Calculated properties

In on free-standing divacancy graphene was studied in HSE06+rVV10 on r2SCAN+rVV10 geometries (remark: the same calculation in r2SCAN+rVV10 missed its lab check), where its binding energy (at its deepest site, against the free atom, positive if bound) equals 2.49 eV, its energy relative to the free atom (at the transition state for passing through) equals -1.22 eV, its energy relative to an adatom on the pristine sheet (at its deepest site) equals -1.55 eV and its energy relative to an adatom on the pristine sheet (at the transition state for passing through) equals -0.28 eV.

CO adlayer/C49-TiSi2(021) (Si-terminated, a < c < b) (1.36 nm² cell) was studied in optB88-vdW//rev-vdW-DF2 (remark: not checked against measurements), where its mean adsorption energy per adsorbate (negative if bound) (11.1 per nm²) equals -0.84 eV and its mean adsorption energy per adsorbate (negative if bound) (11.8 per nm²) equals -0.77 eV.

MoO2Cl2 on an otherwise clean Mo(110) surface (coverage 0.89 per nm², reacted: split into MoCl (on Mo), 2 × O (on Mo) and Cl (on Mo), 2 Mo-O and 1 Mo-Cl bonds opened) was studied in rev-vdW-DF2 (remark: the same calculation in r2SCAN+rVV10 missed its lab check; other products may be lower), where its reactive adsorption energy from the gas (negative if exothermic) equals -5.30 eV.

Within optB88-vdW//rev-vdW-DF2, the C2H2 + O → CHC + OH reaction with all species adsorbed on Ir(111) (remark: not checked against measurements) is found to have a reaction energy (each species adsorbed separately) of 0.86 eV.

Within r2SCAN ΔSCF on r2SCAN+rVV10 geometries, a C atom (in C6H20AlN3; bonded to 3 H and N; C-N 1.45 Å; one of 2 alike) of reacted Al(NMe2)3 (turned into C6H20AlN3 (with H2 from the slab, on O)) on amorphous SiO2 with 4.1 OH groups/nm² (coverage 0.69 per nm²) (remark: its lab check passed, but had no case like this; one small patch, and a learned potential made the glass; the surface is metastable, as it has a lower form; other products may be lower) is found to have a core-level C 1s binding energy (from the vacuum level of the adsorbate-free surface, calibrated to one measured line) of 291.08 eV.

Within ωB97M-V//ωB97X-D3(BJ), gaseous BMeF2 (name: difluoro(methyl)borane) (remark: a structure keeps a stray imaginary mode) is found to have a change in the cation's energy on relaxing from the neutral's geometry of -1.23 eV.

An O atom (bonded to 3 In and 1 Zn; 2.83 Å from the defect) at an O vacancy (charge +2; the missing O was bonded to 2 In and 2 Zn; nearest metals In at 2.4 Å, Zn at 2.4 Å, In at 2.4 Å, Zn at 2.5 Å and Zn at 3.2 Å) in amorphous InGaZnO4 (cooled at 270 K/ps) was studied in r2SCAN (remark: not checked against measurements; a learned potential made the glass; without the cell's charged background, about 0.2 eV higher per unit of positive charge; with the core hole its sign may differ), where its initial-state O 1s binding-energy shift (relative to its element's mean in the defect-free film) equals 0.47 eV and its initial-state O 1s binding-energy shift (relative to the same atom without the defect) equals 0.04 eV.

the GeH2Cl + Cl⁻ channel of DEA to gaseous GeH2Cl2 was studied in B2GP-PLYP-D3(BJ)//ωB97X-D3(BJ) (remark: not checked against measurements), where its thermochemical threshold energy at 0 K equals 0.55 eV.

The reaction Co(Me2amd)* + Cl* → Co vacancy + CoCl(Me2amd)(g) (Me2amd = N,N'-dimethylacetamidinate) at a top Co atom (originally bonded to 5 Cl) on CoCl2 (10-14) (1.49 nm² cell) was studied in r2SCAN+rVV10 (remark: not checked against measurements; another spin state is close in energy), where its desorption energy of the etch product equals 2.76 eV.

the elementary step cyclo[CH2CH2CH2CH2CH2]* ⟶ cyclo[CH2CH2CH2CH2CH]* + H* on the Al-terminated (001) facet of θ-phase CuAl2 was studied in harmonic transition-state theory on r2SCAN+rVV10//rev-vdW-DF2 (remark: the same calculation in rev-vdW-DF2 missed its lab check on barriers), where its log10 of the forward rate constant in s⁻¹ (200 °C) equals 0.1, its log10 of the forward rate constant in s⁻¹ (300 °C) equals 2.1, its log10 of the forward rate constant in s⁻¹ (400 °C) equals 3.5, its log10 of the backward rate constant in s⁻¹ (300 °C, per site at unit coverages) equals 5.1 and its log10 of the reaction probability per collision from the gas (300 °C) equals -10.3.

Within RPBE + defect scattering theory, off-center B on the Ta site in TaSi2 [P6222] (remark: not checked against measurements) is found to have a residual resistivity in the dilute limit (averaged over directions) of 62.5 μΩ cm per at.%.

Within detailed balance with unit sticking on optB88-vdW//rev-vdW-DF2, CH3C(CH2)CH3(ads) on Al3Ti(110) with Al termination (remark: the same calculation in rev-vdW-DF2 missed its lab check on binding energies) is found to have a log10 of the desorption rate constant in s⁻¹ (200 °C) of 10.3, a log10 of the desorption rate constant in s⁻¹ (300 °C) of 11.1 and a log10 of the desorption rate constant in s⁻¹ (400 °C) of 11.7.

the reaction NO* → N* + O* on Mo/N-terminated β-Mo2N(001) was studied in rev-vdW-DF2 (remark: not checked against measurements), where its reaction energy (each species adsorbed separately) equals -1.80 eV.

the reaction SiHClI(g) → SiHCl(g) + I(g) was studied in r2SCAN-D4//ωB97X-D3(BJ) (remark: not checked against measurements), where its bond dissociation energy at 0 K equals 2.25 eV.

Within LDA on PBEsol geometries, randomly located oxygen interstitial defects (O_i) in Ru [P63/mmc] (3.1 per 100 lattice sites) is found to have a density of states at the Fermi level of 0.81 states/(eV atom).

Within r2SCAN+rVV10, hexagonal wurtzite Al0.75Sc0.25N having Zn on 18.8% of its cation sites and compensating vacancies on 6.25% of its N sites (stress-free, one quasi-random Al27Sc12Zn9N45 cell) is found to have a mean Born effective charge of N (perpendicular to c) of -2.67 e and a mean Born effective charge of N (along c) of -2.85 e.

The reaction Al-N + H2O → Al-OH + H-N of one molecule with one Al-N bond in amorphous AlN network (at one 2.04 Å bond picked for a low transition state, with the attacked Al bonded to 4 N, and the leaving N to 4 Al at angles of 87°, 114° and 116° to the bond, at the transition state) was studied in r2SCAN+rVV10 (remark: a learned potential made the glass), where its imaginary wavenumber with the rest of the glass held still equals 219 cm-1, its distance from the attacked Al to the leaving N equals 2.17 Å, its distance from the attacked Al to the molecule's O equals 1.94 Å, its distance from the molecule's O to the transferred H equals 0.98 Å and its distance from the leaving N to the transferred H equals 1.97 Å.

the gas-phase dissociation Mo(NMe2) → Mo + NMe2 was studied in PBE0-D3(BJ)//ωB97X-D3(BJ) (remark: not checked against measurements), where its bond dissociation energy at 0 K equals 2.11 eV.

An ordered monolayer of the phosphonic acid C4H11O3P (R-PO(OH)2 → RPO3H* + ½ H2, R = butyl) on bare TiN(100) (4.48 molecules per nm², 2 per cell) was studied in r2SCAN+rVV10 on rev-vdW-DF2 geometries (remark: this kind of calculation missed its lab check; such changes were mostly too negative), where its change in work function on coating equals 0.53 eV.

Within transition-state theory with Eckart tunneling on r2SCAN-D4//ωB97X-D3(BJ), the gas-phase reaction Hf(CH3O)3Cp + cyclo[CH2SiH2CH2SiH2] → Hf(CH2SiH2CH2SiH2OCH3)(CH3O)2Cp (second reactant: a molecular model of a carbosilane ring of two Si; surface modeled: a low-k organosilicate) (remark: not checked against measurements) is found to have a log10 of the rate constant in cm³ molecule⁻¹ s⁻¹ (100 °C, high-pressure limit) of -24.4, a log10 of the rate constant in cm³ molecule⁻¹ s⁻¹ (200 °C, high-pressure limit) of -22.9, a log10 of the rate constant in cm³ molecule⁻¹ s⁻¹ (300 °C, high-pressure limit) of -21.8 and a log10 of the rate constant in cm³ molecule⁻¹ s⁻¹ (400 °C, high-pressure limit) of -21.0.

The reaction Si-O + NH3 → Si-NH2 + H-O of one molecule with one Si-O bond in BPSG with an atomic ratio B:P:Si = 3:2:14 (modeled as Si28B6P4O75) (at one 1.66 Å bond picked for a low transition state, with the attacked Si bonded to 4 O, and the leaving O to 1 P and 1 Si at an angle of 123° to the bond) was studied in rev-vdW-DF2 on r2SCAN+rVV10 geometries (remark: the same calculation in r2SCAN+rVV10 missed its lab check on reaction energies; the glass is a bond-switching model; other bonds change too; includes a lasting rearrangement of the glass), where its reaction energy (from the free gas and the empty glass, negative if favourable) equals 0.00 eV.

Within rev-vdW-DF2 on r2SCAN+rVV10 geometries, Re adatom on free-standing 1L 1H-MoS2 with one V_Mo point defect (remark: the same calculation in r2SCAN+rVV10 missed its lab check) is found to have an energy relative to an adatom on the pristine sheet (at its deepest site) of -11.38 eV.

the reaction CH3CC* → CH2CC* + H* on Si-terminated CoSi2(111) was studied in harmonic transition-state theory on RPBE//rev-vdW-DF2, where its log10 of the forward rate constant in s⁻¹ (200 °C) equals -2.7, its log10 of the forward rate constant in s⁻¹ (300 °C) equals 0.0, its log10 of the forward rate constant in s⁻¹ (400 °C) equals 1.8 and its log10 of the backward rate constant in s⁻¹ (300 °C, per site at unit coverages) equals 3.7.

Within optB88-vdW//r2SCAN+rVV10, the reaction Ru(EtCp)2 → C14H17Ru* + H* (by C-H scission; Ru(EtCp)2 = bis(ethylcyclopentadienyl)ruthenium) at a full inhibitor layer of aniline (bound by aniline → C6H6N* + ½ H2; 5.4 per nm²), less one molecule per cell, on bare Cu(111) (1.48 nm² cell) (remark: not checked against measurements) is found to have a transition-state energy (relative to the separated reactants) of 1.62 eV, an activation barrier (from the adsorbed state) of 2.52 eV, a shift of the transition-state energy by the inhibitor (inhibited less uninhibited surface, each at its best site) of 1.45 eV and a reaction energy (from the separated reactants to the adsorbed products) of 1.24 eV.

H in an interstitial position (H_i) in hexagonal La2O3 (charge +1) was studied in r2SCAN, where its Bader charge of O (one atom 1.0 Å from the defect's centre) equals -1.38 e, its Bader charge of O (one atom 2.0 Å from the defect's centre) equals -1.38 e, its Bader charge of La (mean over 2 atoms 2.4 Å from the defect's centre) equals 2.06 e, its Bader charge of La (one atom 2.9 Å from the defect's centre) equals 2.08 e, its Bader charge of O (mean over 2 atoms 2.9 Å from the defect's centre) equals -1.37 e and its Bader charge of La (one atom 3.0 Å from the defect's centre) equals 2.09 e.

Within one-shot HSE06 on r2SCAN+rVV10 orbitals and geometries, a free-standing ZrO2 slab (parent phase: non-polar orthorhombic Pbcn, orientation: (011), cation layers: 8) (indexed on a 5.0 × 5.6 × 5.2 Å cell, bare) (remark: not checked against measurements) is found to have an energy of the crystal that it was cut from relative to the bulk monoclinic (P21/c) phase of 108.6 meV per cation.

A Zn atom (bonded to 4 O; 2.22 Å from the defect) at interstitial H (charge -1; as a hydroxyl; nearest metals Zn at 2.2 Å, In at 2.5 Å, In at 2.6 Å, Ga at 2.7 Å and Zn at 2.7 Å) in a-In–Ga–Zn–O with cation ratio In:Ga:Zn = 2:2:1 was studied in LAK on r2SCAN geometries (remark: such values missed their lab check; a learned potential made the glass; metals trap two of the electrons, and in HSE06 such forms are almost never as stable as charge +1; includes a lasting rearrangement of the glass), where its quadrupole coupling C_Q of ⁶⁷Zn equals -22.7 MHz.

Interstitial Cl (Cl_i) diffusion in corundum (Al2O3) (path: the lowest for long-range travel, charge +1) was studied in r2SCAN (remark: a rival form or path lies close; not checked against measurements), where its migration barrier at a hydrostatic volume change of -1.5% equals 1.587 eV, its migration barrier at a hydrostatic volume change of +1.5% equals 1.641 eV, its migration barrier at -2% biaxial strain in the (001) plane equals 1.196 eV, its migration barrier at -1% strain under uniaxial stress along [100] in the most favourable orientation equals 1.495 eV and its migration barrier at +1% strain under uniaxial stress along [100] in the most favourable orientation equals 1.660 eV.

perovskite-phase SrTiO3 with Ca occupying 4 of the Sr sites in 8 formula units (one quasi-random cell, (111) film at 0% biaxial strain, space group P1, pseudocubic axes a ≤ b ≤ c, single domain at 0 K and fixed strain) was studied in LDA (remark: the same calculation in r2SCAN+rVV10 missed its lab check; the perovskite cell's tilts and polarity may come from its cation order; a very soft mode makes the permittivity uncertain normal to the film; the cell is polar, so this may be a frozen ferroelectric's response; omits the quantum motion that keeps real SrTiO3 non-polar), where its lowest principal static permittivity equals 46.3, its middle principal static permittivity equals 125 and its highest principal static permittivity equals 660.

Within harmonic transition-state theory on r2SCAN+rVV10//rev-vdW-DF2, the decomposition of adsorbed AlCp(N(CH3)2)2 to adsorbed AlCp(N(CH3)2) and adsorbed N(CH3)2 on the Al/Ir-terminated (110) surface of IrAl (remark: the same calculation in rev-vdW-DF2 missed its lab check on barriers) is found to have a log10 of the forward rate constant in s⁻¹ (200 °C) of 1.1, a log10 of the forward rate constant in s⁻¹ (300 °C) of 3.3, a log10 of the forward rate constant in s⁻¹ (400 °C) of 4.8, a log10 of the backward rate constant in s⁻¹ (300 °C, per site at unit coverages) of 3.1 and a log10 of the reaction probability per collision from the gas (300 °C) of 0.0.

An In atom (bonded to 5 O; 2.75 Å from the defect) at interstitial H (charge +1; as a hydroxyl; nearest metals Zn at 2.4 Å, Ga at 2.5 Å, In at 2.6 Å, In at 2.7 Å and In at 2.7 Å) in amorphous In-Ga-Zn oxide (In:Ga:Zn = 2:1:1) was studied in HSE06 on r2SCAN geometries (remark: such values missed their lab check, which had only other elements; a learned potential made the glass), where its quadrupole coupling C_Q of ¹¹⁵In equals -244 MHz.

Within LAK on r2SCAN geometries, ZnO (P63mc) with Sc on 6.25% of the Zn sites (2.6×10²¹ cm⁻³) (periodic array of neutral dopants, at the undoped r2SCAN lattice, no spin-orbit coupling) (remark: the same calculation in HSE06 missed its lab check) is found to have a computed change in the band gap (undoped host with as many electrons in jellium) of -0.026 eV, a rise of the absorption edge (undoped host with as many electrons in jellium) of 1.948 eV, an optical effective mass (undoped host with as many electrons in jellium) of 0.579 m_e and a unscreened plasma energy (undoped host with as many electrons in jellium) of 2.51 eV.